gaseous Mo(Me-amd)⁺, cation of: (N,N'-dimethylacetamidinato)molybdenum / ωB97M-V//ωB97X-D3(BJ) / ground-state spin multiplicity: 5